DFT results

Formula  System  Theory  Minimum Al-C distance between adsorbate Al and surface C [Å]
AlMe3 adsorbed on bare TaC(100)  molecular adsorbate, areal density 0.78 nm⁻²  rev-vdW-DF2  2.05
AlCl3 on the bare TiC(100) surface  molecular adsorbate, areal density 0.82 nm⁻²  rev-vdW-DF2  2.01